First-principles data

1. (0001)-oriented crystalline SiO2 (α-quartz) with 9.7 geminal surface hydroxyls per nm², C atom (in C6H20AlN3; bonded to 3 H and N; C-N 1.48 Å; one of 5 alike) of reacted Al(NMe2)3 (turned into C6H20AlN3 (with H2 from the slab, on O)), adsorbate coverage of 0.70 per nm²: r²SCAN on r²SCAN+rVV10 geometries (remark: other products may be lower) Q_Bader of C (ground state) 0.32 e, net Bader charge of the core-ionized carbon atom, core-hole charge included -0.78 e, number of electrons gained by the adsorbate on core-hole formation from Bader analysis, which overestimates the charge transfer 0.08, difference between the highest and lowest initial-state C 1s shifts of like atoms 0.94 eV
2. clean Ta(110), C atom (in C2H5Al; bonded to 2 H and Al, and to 3 Ta of the surface) of reacted AlMe3 (split into C2H5Al (on Ta), H (on Ta) and CH3 (on Ta)), adsorbate coverage of 0.81 per nm²: r²SCAN on r²SCAN+rVV10 geometries (remark: other products may be lower) Q_Bader of C (ground state) -1.22 e, net Bader charge of the core-ionized carbon atom, core-hole charge included -1.57 e, number of electrons gained by the adsorbate on core-hole formation from Bader analysis, which overestimates the charge transfer 0.83
3. clean Pd(111), C atom (bonded to H and 2 C, and to Pd of the surface) of intact adsorbed acetylacetone (enol), adsorbate coverage of 0.95 per nm²: r²SCAN on r²SCAN+rVV10 geometries Q_Bader of C (ground state) -0.09 e, net Bader charge of the core-ionized carbon atom, core-hole charge included -1.17 e, number of electrons gained by the adsorbate on core-hole formation from Bader analysis, which overestimates the charge transfer 0.78
4. hydroxylated m-HfO2(001) at a bridging OH coverage of 7.6 nm⁻², C atom (in C11H24N3Zr; bonded to H and 2 C; one of 4 alike) of reacted ZrCp(NMe2)3 (turned into C11H24N3Zr (with H from the slab, on Hf and O)), adsorbate coverage of 0.95 per nm²: r²SCAN on r²SCAN+rVV10 geometries (remark: other products may be lower) Q_Bader of C (ground state) -0.11 e, net Bader charge of the core-ionized carbon atom, core-hole charge included -1.24 e, number of electrons gained by the adsorbate on core-hole formation from Bader analysis, which overestimates the charge transfer 0.14, difference between the highest and lowest initial-state C 1s shifts of like atoms 0.20 eV
5. clean Rh(111), C atom (in C8H13Pt; bonded to H, 2 C and Pt; one of 4 alike) of the adsorbed product of the step Pt(MeCp)Me3 → Pt(MeCp)Me2* + Me*, adsorbate coverage of 1.01 per nm²: r²SCAN on r²SCAN+rVV10 geometries (remark: the product may have lower forms; a charge-transfer final state, so the main line may lie higher) net Bader charge of the core-ionized carbon atom, core-hole charge included -1.22 e, number of electrons gained by the adsorbate on core-hole formation from Bader analysis, which overestimates the charge transfer 0.87
6. hydroxylated monoclinic ZrO2(-111), with 4.5 bridging OH per nm², C atom (bonded to 2 N, and to Zr of the surface) of intact adsorbed 1,3-dimethylimidazol-2-ylidene, coverage 0.75 per nm²: r²SCAN on r²SCAN+rVV10 geometries (remark: a bond of the surface opens) Q_Bader of C (ground state) 0.73 e, net Bader charge of the core-ionized carbon atom, core-hole charge included -0.09 e, number of electrons gained by the adsorbate on core-hole formation from Bader analysis, which overestimates the charge transfer 0.18
7. amorphous Si2N2O with 1.7 NH2, 3.4 OH and 3.4 NH per nm², C atom (bonded to 3 H and Ga; one of 3 alike) of intact adsorbed GaMe3, coverage 0.85 per nm²: r²SCAN on r²SCAN+rVV10 geometries (remark: one small patch, and a learned potential made the glass; the surface is metastable, as it has a lower form) Q_Bader of C (ground state) -0.42 e, net Bader charge of the core-ionized carbon atom, core-hole charge included -1.22 e, number of electrons gained by the adsorbate on core-hole formation from Bader analysis, which overestimates the charge transfer 0.09, difference between the highest and lowest initial-state C 1s shifts of like atoms 0.15 eV
8. clean W(110), C atom (bonded to 2 H and 2 C) of intact adsorbed Si(nPr)Cl3, adsorbate coverage of 0.88 per nm²: r²SCAN on r²SCAN+rVV10 geometries (remark: at best metastable, as a reacted form is lower) Q_Bader of C (ground state) 0.06 e, net Bader charge of the core-ionized carbon atom, core-hole charge included -1.06 e, number of electrons gained by the adsorbate on core-hole formation from Bader analysis, which overestimates the charge transfer 0.37